DFT (r2SCAN) run on Li3Na3H4At2 (space group C222, No. 21) finished: mean nearest-neighbour (NN) distance of lithium for a coordination number of 2 = 2.041 Å